DFT (r2SCAN) predicts that monoclinic GeN4Sn2 (space group No. 11) (remark: doubtful) has a hole effective mass (harmonic mean over directions) of 5.126 m₀.
DFT (LDA) predicts that NaBiCl4 (space group C2/m) (remark: doubtful) has a hole effective mass (harmonic mean over directions) of 2.027 m₀.
DFT (r2SCAN) predicts that triclinic GaIn2Se3 (space group No. 1) has a hole effective mass (harmonic mean over directions) of 0.253 m₀.
DFT-PBEsol gives Ge5STe4 (space group Cm) a hole effective mass (harmonic mean over directions) of 0.050 m₀.
DFT-PBE predicts that triclinic ordered Sn0.25Si0.25Ge0.5O2 (space group No. 2) has a hole effective mass (harmonic mean over directions) of 1.398 m₀, a G_Hill of 122.9 GPa, a modulus of elasticity (Hill average) of 308.3 GPa, a highest Γ-point phonon frequency of the simulation cell of 791.7 cm^-1, an excess enthalpy over a mechanical mixture of P21/c SnGeO4 and P21/c SiGeO4 of 37.24 meV/atom and a Poisson's ratio (Hill) of 0.254.
DFT (LDA) predicts that rhombohedral ordered Sn0.75Ge0.25I2 (space group No. 166) has a hole effective mass (harmonic mean over directions) of 0.904 m₀, a G_Hill of 7.94 GPa, a modulus of elasticity (Hill average) of 20.63 GPa, an elastic stiffness c11 of 34.29 GPa, an elastic stiffness c12 of 12.45 GPa and an elastic stiffness c13 of 10.30 GPa.
DFT-PBE gives orthorhombic GaIn2P3 (space group No. 36) a hole effective mass (harmonic mean over directions) of 0.169 m₀, a G_Hill of 36.21 GPa, a modulus of elasticity (Hill average) of 91.51 GPa, a highest Γ-point phonon frequency of the simulation cell of 342.8 cm^-1, an excess enthalpy over a mechanical mixture of P63mc GaP and P63mc InP of 6.963 meV/atom and a Poisson's ratio (Hill) of 0.264.
DFT-PBE predicts that TeSe3O12 (space group P-1) (remark: doubtful) has a hole effective mass (harmonic mean over directions) of 2.529 m₀.
DFT (LDA) predicts that monoclinic ordered Si1.5Ge1.5N4 (space group No. 5) (remark: doubtful) has a hole effective mass (harmonic mean over directions) of 1.392 m₀.
DFT-PBEsol predicts that an atomically thin sheet of ordered Hf0.5Zr0.5S1.25Se0.75 has a hole effective mass (harmonic mean over directions) of 0.187 m₀.
DFT-PBE predicts that an atomically thin sheet of PbSb2Te4 has a hole effective mass (harmonic mean over directions) of 0.260 m₀.
DFT-PBE gives rhombohedral Al2GaLu4O12Sc (space group No. 146) a hole effective mass (harmonic mean over directions) of 1.847 m₀.
DFT-PBEsol gives monoclinic CaSe2Te2Y2 (space group No. 10) a hole effective mass (harmonic mean over directions) of 0.298 m₀, a G_Hill of 25.52 GPa, a modulus of elasticity (Hill average) of 62.87 GPa, a highest Γ-point phonon frequency of the simulation cell of 218.5 cm^-1, an excess enthalpy over a mechanical mixture of P2/m CaY2Te4 and P2/m CaY2Se4 of 6.327 meV/atom and a Poisson's ratio (Hill) of 0.232.
DFT (r2SCAN) gives monoclinic Cu2InLaO4 (space group No. 12) (remark: doubtful) a hole effective mass (harmonic mean over directions) of 2.848 m₀.
PBE+D3(BJ) predicts that trigonal CdMg2SSe5Zn3 (space group No. 156) has a hole effective mass (harmonic mean over directions) of 0.433 m₀.
DFT (LDA) gives an atomically thin sheet of hexagonal InTe (space group No. 187) (layer count 1) a hole effective mass (harmonic mean over directions) of 4.126 m₀.
DFT (r2SCAN) predicts that monoclinic ordered In0.25Al0.125Ga0.625As (space group No. 8) has a hole effective mass (harmonic mean over directions) of 0.112 m₀ and an excess enthalpy over a mechanical mixture of Amm2 InGa3As4 and Amm2 InAl3As4 of 0.852 meV/atom.
DFT-PBE gives BaSr3S4 (space group Pm-3m) a hole effective mass (harmonic mean over directions) of 0.554 m₀, a G_Hill of 29.81 GPa, a modulus of elasticity (Hill average) of 73.78 GPa, a highest Γ-point phonon frequency of the simulation cell of 220.8 cm^-1, an excess enthalpy over a mechanical mixture of Fm-3m SrS and Fm-3m BaS of 27.19 meV/atom and a Poisson's ratio (Hill) of 0.237.
PBE+D3(BJ) predicts that an atomically thin sheet of monoclinic ordered SnS0.5Se1.5 (space group No. 12) (layer count 1) has a hole effective mass (harmonic mean over directions) of 0.352 m₀.
rSCAN predicts that orthorhombic BaO6SnSrTi (space group No. 47) has a hole effective mass (harmonic mean over directions) of 1.143 m₀.
rSCAN gives an atomically thin sheet of monoclinic Hf2S6Ti (space group No. 12) (layer count 1) a hole effective mass (harmonic mean over directions) of 0.236 m₀.
GLLB-SC gives monoclinic ordered W0.5Mo0.5Se0.5Te1.5 (space group No. 6) (remark: doubtful) a hole effective mass (harmonic mean over directions) of 2.090 m₀.
DFT (r2SCAN) gives an atomically thin sheet of monoclinic ordered GeS0.5Se0.5 (space group No. 11) (layer count 1) (remark: doubtful) a hole effective mass (harmonic mean over directions) of 0.269 m₀.
r2SCAN+D3(BJ) predicts that an atomically thin sheet of 3R-MoS2 (2L) has a hole effective mass (harmonic mean over directions) of 1.025 m₀.
mBJ predicts that tetragonal BaHf2O6Pb (space group No. 123) has a hole effective mass (harmonic mean over directions) of 0.682 m₀.
PW91 predicts that Tl2Ga2TeSe3 (space group Fmm2) (remark: doubtful: the gap is so narrow that the bands may be inverted) has a hole effective mass (harmonic mean over directions) of 0.416 m₀.
vdW-DF-C09 gives orthorhombic BaI3Rb (space group No. 62) a hole effective mass (harmonic mean over directions) of 0.943 m₀.
DFT-PBE predicts that orthorhombic Al3As2Sb (space group No. 44) (remark: doubtful) has a hole effective mass (harmonic mean over directions) of 0.206 m₀.
DFT-PBE predicts that monoclinic AlAs3GaIn (space group No. 8) has a hole effective mass (harmonic mean over directions) of 0.066 m₀, a G_Hill of 34.32 GPa and a modulus of elasticity (Hill average) of 86.11 GPa.
DFT-PBE gives monoclinic ordered FeTe0.5S1.5 (space group No. 6) (remark: doubtful: the gap is so narrow that the bands may be inverted) a hole effective mass (harmonic mean over directions) of 0.692 m₀.
DFT-PBEsol predicts that AgInI4 (space group P2/m) has a hole effective mass (harmonic mean over directions) of 0.808 m₀.
DFT-PBEsol gives trigonal ordered PbGe0.5Si1.5C3 (space group No. 157) a hole effective mass (harmonic mean over directions) of 0.427 m₀, a G_Hill of 117.7 GPa, a modulus of elasticity (Hill average) of 285.5 GPa, a highest Γ-point phonon frequency of the simulation cell of 810.5 cm^-1, an excess enthalpy over a mechanical mixture of P3m1 GeSiC2 and P3m1 PbSiC2 of -5.270 meV/atom and a Poisson's ratio (Hill) of 0.213.